Calculated properties

Calculations on a defect pair of a substitutional sulfur impurity and a chlorine interstitial (S<sub>Si</sub>–Cl<sub>i</sub>) in diamond cubic Si (charge 0, spin 1/2, about Cs symmetry, nucleus: Si with 4 Si at 2.35 to 2.36 Å, 5.57 Å from the atom with the most spin) with PBEsol on HSE06 geometries (remark: the isotropic part lacks core polarization) yield an isotropic HFCC of ²⁹Si of -36.6 MHz and a silicon-29 dipolar hyperfine coupling constant (A∥ − A<sub>iso</sub>)/2 of -1.40 MHz. With PBEsol on HSE06 geometries, we obtain for a vacancy of C next to a vacancy of Si in 4H-SiC (P63mc) (4H polytype, charge -3, spin 1/2, on the hexagonal site of C and the quasi-cubic site of Si, about Cs symmetry, nucleus: Si with 3 C at 1.90 to 1.95 Å, 3.06 Å from the atom with the most spin, mean of 2 alike) (remark: the isotropic part lacks core polarization) an isotropic HFCC of ²⁹Si of -63.3 MHz and a silicon-29 dipolar hyperfine coupling constant (A∥ − A<sub>iso</sub>)/2 of -8.53 MHz. With r2SCAN on HSE06 geometries, we obtain for a titanium dopant on a silicon site (Ti<sub>Si</sub>) in β-Si<sub>3</sub>N<sub>4</sub> (P6<sub>3</sub>/m) (charge -1, spin 1/2, about Cs symmetry, nucleus: Si with 4 N at 1.67 to 1.74 Å, 2.99 Å from the atom with the most spin, mean of 2 alike) (remark: the isotropic part lacks core polarization) an isotropic HFCC of ²⁹Si of -42.4 MHz and a silicon-29 dipolar hyperfine coupling constant (A∥ − A<sub>iso</sub>)/2 of -2.01 MHz. Calculations on a silver dopant on a silicon site (Ag<sub>Si</sub>) in α-quartz SiO<sub>2</sub> (charge 0, spin 1/2, about C2 symmetry, nucleus: Si with 4 O at 1.61 to 1.65 Å, 1.65 Å from the atom with the most spin, mean of 2 alike) with r2SCAN on HSE06 geometries (remark: HSE06, which gave the structure, may spread the hole too far; the isotropic part lacks core polarization) yield an isotropic HFCC of ²⁹Si of 18.3 MHz and a silicon-29 dipolar hyperfine coupling constant (A∥ − A<sub>iso</sub>)/2 of -1.46 MHz.